DFT results

Task: estimate the r2SCAN+rVV10//rev-vdW-DF2 result for SiF₂(ads) → SiF(ads) + F(ads) on the Ru(0001) surface (remark: the same calculation in rev-vdW-DF2 missed its lab check).
Answer: activation barrier from the adsorbed reactant 1.07 eV and energy of the transition state relative to the gas-phase reactant -2.23 eV

Task: estimate the optB88-vdW//rev-vdW-DF2 result for the reaction CoCp(CO)2* → Co(CO)2* + (Cp)* on Co/Si-terminated CoSi2(110) (remark: the same calculation in rev-vdW-DF2 missed its lab check; it probably has a faster way to split).
Answer: activation barrier from the adsorbed reactant 0.29 eV and energy of the transition state relative to the gas-phase reactant -1.53 eV

Task: estimate the rev-vdW-DF2 result for the reaction SiI2(CH3)2* → SiI2CH3* + CH3* on Mo(110) (remark: this method missed its lab check; the path may rise further; it probably has a faster way to split; only an estimate, as no saddle converged; further bonds break past the saddle).
Answer: activation barrier from the adsorbed reactant 0.36 eV and energy of the transition state relative to the gas-phase reactant -1.14 eV

Q: What does r2SCAN+rVV10//rev-vdW-DF2 give for H loss from NH₃* to give NH₂* and H* on the N-terminated (10-11) facet of epsilon-TaN (remark: the same calculation in rev-vdW-DF2 missed its lab check)?
A: The activation barrier from the adsorbed reactant is 0.83 eV and the energy of the transition state relative to the gas-phase reactant is -1.01 eV.

Task: estimate the rev-vdW-DF2 result for dissociation of adsorbed AlH₃Cl into AlH₃* and Cl* on Al-terminated Al₃Ta(110) (remark: this method missed its lab check).
Answer: activation barrier from the adsorbed reactant 0.12 eV

Q: What does optB88-vdW//rev-vdW-DF2 give for the reaction CH3C(C)C(CH)CH3* → CH3C(C)CCH3* + CH* on Ru/Si-terminated CsCl-type RuSi(110) (remark: the same calculation in rev-vdW-DF2 missed its lab check)?
A: The activation barrier from the adsorbed reactant is 1.30 eV.

Task: estimate the rev-vdW-DF2 result for the elementary step CH₃CCHC(CH₃)O* → CH₃CCHCCH₃* + O* at the Al/Rh-terminated (110) surface of RhAl (remark: this method missed its lab check).
Answer: activation barrier from the adsorbed reactant 0.51 eV

Q: What does RPBE//rev-vdW-DF2 give for dissociation of adsorbed SiF₂I into SiF₂* and I* on Si-terminated Mo₃Si(110)?
A: The activation barrier from the adsorbed reactant is 0.27 eV.

Q: What does r2SCAN+rVV10//rev-vdW-DF2 give for SiBrCl(ads) → SiCl(ads) + Br(ads) on HfSi(210) (Si termination, b < c < a setting) (remark: the same calculation in rev-vdW-DF2 missed its lab check)?
A: The activation barrier from the adsorbed reactant is 0.16 eV.

Q: What does optB88-vdW//rev-vdW-DF2 give for the bond scission of adsorbed Ru(CO)₄ that gives Ru(CO)₃* and CO* on the Al-terminated (100) surface of RuAl (remark: the same calculation in rev-vdW-DF2 missed its lab check; it probably has a faster way to split)?
A: The activation barrier from the adsorbed reactant is 0.03 eV and the energy of the transition state relative to the gas-phase reactant is -3.07 eV.

Task: estimate the optB88-vdW//rev-vdW-DF2 result for dissociation of adsorbed SiBrI₂ into SiI₂* and Br* on Si-terminated t-WSi₂(112) (tetragonal) (remark: the same calculation in rev-vdW-DF2 missed its lab check; the saddle has no imaginary mode on a rigid slab).
Answer: activation barrier from the adsorbed reactant 0.09 eV

Task: estimate the optB88-vdW//rev-vdW-DF2 result for the elementary step CH₂CHCHC* → CHCHCHC* + H* at the Al/Ir-terminated (110) surface of IrAl (remark: the same calculation in rev-vdW-DF2 missed its lab check).
Answer: activation barrier from the adsorbed reactant 0.71 eV